{"compound": "BaPt(SO4)2", "space_group": "C2/m", "method": "HSE06 hybrid DFT", "calculated smallest valence-to-conduction band separation at the same k-point [eV]": 3.80, "bandgap calculated with spin–orbit coupling (SOC) [eV]": 3.75, "calculated lowest direct bandgap including spin-orbit interaction [eV]": 3.75}
{"compound": "scandium palladium germanide Sc2Pd12Ge7", "space_group": "P-6, No. 174", "method": "r2SCAN meta-GGA", "maximum ρλ over the transport axes [×10⁻¹⁶ Ω m²]": 35.5}
{"compound": "calcium platinum arsenide CaPt5As", "space_group": "P4/mmm, No. 123", "method": "r2SCAN meta-GGA", "reflectivity (450 nm) [%]": 60, "reflectivity (550 nm) [%]": 61, "reflectivity (633 nm) [%]": 58, "reflectivity (650 nm) [%]": 58}
{"compound": "RbTmSnI6", "space_group": "P312", "method": "r2SCAN+rVV10", "hole effective mass in the ab plane [m₀]": 5.0, "hole effective mass along the c axis [m₀]": 3.8}
{"compound": "Ca-Pd-Zn compound Ca2PdZn3", "space_group": "R-3m, No. 166", "method": "r2SCAN meta-GGA", "reflectivity (450 nm) [%]": 62, "reflectivity (550 nm) [%]": 73, "reflectivity (633 nm) [%]": 74, "reflectivity (650 nm) [%]": 74}
{"compound": "strontium iridium gallium silicide Sr2Ir2GaSi", "space_group": "P4mm, No. 99", "method": "r2SCAN meta-GGA", "N(EF) [per eV per atom]": 0.47}
{"compound": "Nb-V-Mo compound Nb6VMo", "space_group": "I4/mmm, No. 139", "method": "r2SCAN meta-GGA", "plasma frequency [eV]": 6.39, "rms band velocity at the Fermi level [×10⁵ m/s]": 4.96, "electrical resistivity times electron MFP [×10⁻¹⁶ Ω m²]": 6.57, "lowest Drude plasma frequency [eV]": 5.65, "maximum plasma energy ħω_p [eV]": 6.73, "resistivity scaling figure of merit ρλ for the best axis [×10⁻¹⁶ Ω m²]": 5.90}
{"compound": "lanthanum cobalt platinum arsenide La2CoPt3As4", "space_group": "P-4m2, No. 115", "method": "r2SCAN meta-GGA", "La 5d PDOS per atom integrated over occupied states": 2.2, "normalized first moment of the occupied La 5d projected density of states about EF [eV]": -3.05, "La 4f PDOS per atom integrated over occupied states": 0.2, "normalized first moment of the occupied La 4f projected density of states about EF [eV]": -1.92, "Co 3d PDOS per atom integrated over occupied states": 7.8, "normalized first moment of the occupied Co 3d projected density of states about EF [eV]": -2.22}